According to r²SCAN, cobalt impurity at the CSL Σ9 (114)[1-10] symmetric tilt boundary in fcc rhodium (one solute atom per 1.23 nm²) (remark: this method missed its lab check) has an E_seg,min (from a bulk Rh substitutional site, negative if bound) of -0.19 eV.
According to r²SCAN, interfacial Ti in the Rh(111)/N-TiN(111) coincidence interface (N-terminated TiN) (substituting on the most open Rh site, one solute atom per 1.00 nm², matched at 16:13 surface cells, rotated by 13.9°, TiN strained by -0.4% and -0.4%) (remark: not checked against measurements; an idealized interface, with no sites tried inside the TiN) has an E_seg relative to a substitutional site in bulk Rh (negative if bound) of -0.10 eV.
At the GGA-PBEsol level, Co at the coincidence interface of Rh(111) with β-Si3N4(0001) (one solute atom per 1.56 nm², matched at 25:3 surface cells, rotated by 30°, Si3N4 strained by 2% and 2%) (remark: not checked against measurements; an idealized interface, with no sites tried inside the Si3N4) shows an E_seg,min (from a bulk Rh substitutional site, negative if bound) of -0.18 eV.
At the r²SCAN level, W at the Rh(111)/α-quartz SiO2(0001) coincidence interface with O-terminated SiO2 (one solute atom per 0.81 nm², matched at 13:4 surface cells, rotated by 13.9°, SiO2 strained by -1.5% and -1.5%) (remark: not checked against measurements; an idealized interface, with no sites tried inside the SiO2) shows an E_seg,min (from a bulk Rh substitutional site, negative if bound) of -1.13 eV.